Simulation summary

Within r²SCAN, the Y2NiCu (011) surface in Amm2 (terminated by a half layer of Y, with Y and Ni beneath and, on the other side, terminated by a half layer of Y, with Cu beneath) is found to have a mean specific surface energy of 1.40 J/m2 and an average isotropic surface stress (positive = tensile) of 1.2 N/m.